First-principles data

According to DFT-HSE06, PtRhMnMg [No. 216] has an incompressibility of 146 GPa.
According to HSEsol, AlGa₄BP₄Sb₂ [No. 8] has a calculated VBM–CBM gap of 1.43 eV.